Calculated properties

formula & symmetry & case & method & remark & result \\
\hline
MgNi$_3$ & P6$_3$/mmc & - & DFT-r2SCAN & doubtful & orbital moment of the most magnetic element 0.037 μB \\
Fe$_7$Pt$_3$Ni$_2$ & P2/m & neutral O interstitial defect (O$_\text{i}$), 24-atom supercell & HISS & - & density of states within about 0.4 eV of the Fermi level 0.295 states/eV per atom; spin polarisation near the Fermi level -44.96 %; net spin moment of the cell 49.75 μB; largest spin moment on one atom 3.406 μB \\
LaPt4Pd & P-6m2 & - & SG4 & - & density of states within about 0.4 eV of the Fermi level 0.682 states/eV per atom \\
Mn3Ga & - & (10-10) film, about 9 Å thick, with Zn for the outermost Ga & DFT-PBEsol & doubtful & work function 4.86 eV \\
ScHfCoZn(110) & P4mm & 6.7 Å slab & PET-OMat-S (machine-learned potential) & - & surface energy 1.40 J/m² \\
κ-Co$_3$AlC & - & neutral vacant C site (Va$_\text{C}$), 35-atom supercell & PBEsol+DMFT & - & largest lasting moment of a d shell in the paramagnet 0.300 μB; largest instantaneous moment of a d shell 1.451 μB \\
Hg$_2$ZnTe$_3$(010) & Cc & 13.5 Å slab & PET-OMAD-S (machine-learned potential) & - & surface energy 0.22 J/m² \\
VSn & I4/mmm & (001) surface, 14.8 Å film & PET-OMat-S (machine-learned potential) & - & surface energy 0.54 J/m² \\
Cd$_2$Hg$_3$STe$_4$(010) & Cm & 4.5 Å slab & r²SCAN+D4 & - & ionization potential 5.48 eV \\
TiSi$_2$ & P3$_2$12 & Bi incorporated on the Ti sublattice (Bi$_\text{Ti}$), substituted fraction x = 1/9 & SevenNet-0 (machine-learned potential) & - & substitution energy 4.70 eV \\
BaRhPdBi$_2$ & P2$_1$/m & - & DFT (LDA) & - & density of states within about 0.2 eV of the Fermi level 0.617 states/eV per atom \\
BaOsF$_6$ & R$\bar{3}$m & Ca incorporated on the Ba sublattice (Ca$_\text{Ba}$), substituted fraction x = 1/4 & DFT-PBEsol & - & net spin moment of the cell 8 μB; largest spin moment on one atom 1.151 μB \\
Au$_8$CdCu$_5$Zn$_2$ & Cm & two solute atoms near each other & DFT-r2SCAN & - & shortest distance between the two Cd atoms 3.478 Å \\
Hf$_2$CoSn(100) & P2$_1$/m & 10.9 Å slab & DFT-HSE06 & - & work function 4.33 eV \\
Cu3Sn & Pm-3m & (111) surface, 11.0 Å film & DFT-HSE06 & - & work function 4.48 eV \\
CsInBr$_3$ & R$\bar{3}$ & neutral vacant Cs site (Va$_\text{Cs}$), supercell size: 30 atoms, reference: pure elements & DFT-HSE06 & doubtful: it includes the strain energy of another functional's geometry & defect formation energy 3.95 eV \\